Simulation summary

Calculations on mobile holes (h⁺) in In2WO6 in P42/mnm with r2SCAN + spin-orbit coupling yield a Seebeck coefficient at 900 K (doping 1e+18 per cm³) of 749 μV/K, a Seebeck coefficient at 900 K (doping 1e+19 per cm³) of 551 μV/K, a Seebeck coefficient at 900 K (doping 1e+20 per cm³) of 355 μV/K and a Seebeck coefficient at 900 K (doping 1e+21 per cm³) of 177 μV/K.

With r2SCAN + spin-orbit coupling, we obtain for mobile holes (h⁺) in post-aragonite SrCO3 in Pmmn a Seebeck coefficient at 900 K (doping 1e+18 per cm³) of 779 μV/K, a Seebeck coefficient at 900 K (doping 1e+19 per cm³) of 581 μV/K, a Seebeck coefficient at 900 K (doping 1e+20 per cm³) of 384 μV/K and a Seebeck coefficient at 900 K (doping 1e+21 per cm³) of 195 μV/K.

Calculations on mobile holes (h⁺) in Ca2GaGeP in P21/m with r2SCAN + spin-orbit coupling (remark: The undoped crystal's own electrons and holes change the coefficient by 10 μV/K or more up to 10¹⁹ per cm³ at 300 K, up to 10¹⁹ at 600 K and up to 10²⁰ at 900 K, and the second set's often at heavier doping and lower temperature too. Those values hang on the gap, and on giving electrons and holes the same relaxation time. r2SCAN usually makes a gap too narrow. HSE06 gives these bands a gap of 0.34 eV) yield a Seebeck coefficient at 900 K (doping 1e+18 per cm³) of 37 μV/K, a Seebeck coefficient at 900 K (doping 1e+19 per cm³) of 48 μV/K and a Seebeck coefficient at 900 K (doping 1e+20 per cm³) of 102 μV/K.

With HSE06 + spin-orbit coupling, we obtain for electrons in the conduction band of InOF in Fddd a Seebeck coefficient at 900 K (doping 1e+18 per cm³) of -472 μV/K, a Seebeck coefficient at 900 K (doping 1e+19 per cm³) of -278 μV/K and a Seebeck coefficient at 900 K (doping 1e+20 per cm³) of -110 μV/K.

Calculations on mobile holes (h⁺) in Sr4SnTe5 in I4/mmm with r2SCAN + spin-orbit coupling (remark: The undoped crystal's own electrons and holes change the coefficient by 10 μV/K or more up to 10¹⁸ per cm³ at 900 K, and the second set's often at heavier doping and lower temperature too. Those values hang on the gap, and on giving electrons and holes the same relaxation time. r2SCAN usually makes a gap too narrow. HSE06 gives these bands a gap of 1.08 eV) yield a Seebeck coefficient at 900 K (doping 1e+18 per cm³) of 477 μV/K, a Seebeck coefficient at 900 K (doping 1e+19 per cm³) of 331 μV/K, a Seebeck coefficient at 900 K (doping 1e+20 per cm³) of 164 μV/K and a Seebeck coefficient at 900 K (doping 1e+21 per cm³) of 69 μV/K.

With r2SCAN + spin-orbit coupling, we obtain for mobile holes (h⁺) in Ag2ZnIn2S5 in Cm (remark: The undoped crystal's own electrons and holes change the coefficient by 10 μV/K or more up to 10¹⁸ per cm³ at 600 K and up to 10¹⁹ at 900 K, and the second set's often at heavier doping and lower temperature too. Those values, of which some even have their sign reversed, hang on the gap, and on giving electrons and holes the same relaxation time. r2SCAN usually makes a gap too narrow. HSE06 gives these bands a gap of 1.25 eV) a Seebeck coefficient at 900 K (doping 1e+18 per cm³) of -104 μV/K, a Seebeck coefficient at 900 K (doping 1e+19 per cm³) of 390 μV/K, a Seebeck coefficient at 900 K (doping 1e+20 per cm³) of 248 μV/K and a Seebeck coefficient at 900 K (doping 1e+21 per cm³) of 79 μV/K.

With HSE06 + spin-orbit coupling, we obtain for holes in BaSrGe in Pnma a Seebeck coefficient at 900 K (doping 1e+18 per cm³) of -48 μV/K, a Seebeck coefficient at 900 K (doping 1e+19 per cm³) of 200 μV/K, a Seebeck coefficient at 900 K (doping 1e+20 per cm³) of 193 μV/K and a Seebeck coefficient at 900 K (doping 1e+21 per cm³) of 90 μV/K.

Calculations on electrons in the conduction band of CaMgGe2O6 in C2/c with r2SCAN + spin-orbit coupling yield a Seebeck coefficient at 900 K (doping 1e+18 per cm³) of -522 μV/K, a Seebeck coefficient at 900 K (doping 1e+19 per cm³) of -325 μV/K and a Seebeck coefficient at 900 K (doping 1e+20 per cm³) of -146 μV/K.

With r2SCAN + spin-orbit coupling, we obtain for mobile holes (h⁺) in Sc3OsC4 in C2/m (remark: The undoped crystal's own electrons and holes change the coefficient by 10 μV/K or more up to 10²¹ per cm³ at 300 K, up to 10²¹ at 600 K and up to 10²¹ at 900 K, and the second set's often at heavier doping and lower temperature too. Those values hang on the overlap, and on giving electrons and holes the same relaxation time. r2SCAN can close a real gap. HSE06 gives these bands no gap) a Seebeck coefficient at 900 K (doping 1e+18 per cm³) of 24 μV/K, a Seebeck coefficient at 900 K (doping 1e+19 per cm³) of 24 μV/K, a Seebeck coefficient at 900 K (doping 1e+20 per cm³) of 24 μV/K and a Seebeck coefficient at 900 K (doping 1e+21 per cm³) of 20 μV/K.

With HSE06 + spin-orbit coupling, we obtain for holes in Y3InO6 in Cmc21 a Seebeck coefficient at 900 K (doping 1e+18 per cm³) of 827 μV/K, a Seebeck coefficient at 900 K (doping 1e+19 per cm³) of 629 μV/K, a Seebeck coefficient at 900 K (doping 1e+20 per cm³) of 430 μV/K and a Seebeck coefficient at 900 K (doping 1e+21 per cm³) of 235 μV/K.

With r2SCAN + spin-orbit coupling, we obtain for electrons in the conduction band of ordered Sn0.25Ge0.75Te in R3m (remark: The undoped crystal's own electrons and holes change the coefficient by 10 μV/K or more up to 10¹⁸ per cm³ at 300 K, up to 10¹⁹ at 600 K and up to 10²⁰ at 900 K, and the second set's often at heavier doping and lower temperature too. Those values, of which some even have their sign reversed, hang on the gap, and on giving electrons and holes the same relaxation time. r2SCAN usually makes a gap too narrow. HSE06 gives these bands a gap of 0.17 eV) a Seebeck coefficient at 900 K (doping 1e+18 per cm³) of 29 μV/K, a Seebeck coefficient at 900 K (doping 1e+19 per cm³) of -66 μV/K, a Seebeck coefficient at 900 K (doping 1e+20 per cm³) of -245 μV/K and a Seebeck coefficient at 900 K (doping 1e+21 per cm³) of -156 μV/K.

With r2SCAN + spin-orbit coupling, we obtain for mobile holes (h⁺) in Zn2GeTe4 in I-42m (remark: The undoped crystal's own electrons and holes change the coefficient by 10 μV/K or more up to 10¹⁸ per cm³ at 600 K and up to 10¹⁹ at 900 K, and the second set's often at heavier doping and lower temperature too. Those values hang on the gap, and on giving electrons and holes the same relaxation time. r2SCAN usually makes a gap too narrow. HSE06 gives these bands a gap of 0.88 eV) a Seebeck coefficient at 900 K (doping 1e+18 per cm³) of 81 μV/K, a Seebeck coefficient at 900 K (doping 1e+19 per cm³) of 341 μV/K, a Seebeck coefficient at 900 K (doping 1e+20 per cm³) of 250 μV/K and a Seebeck coefficient at 900 K (doping 1e+21 per cm³) of 98 μV/K.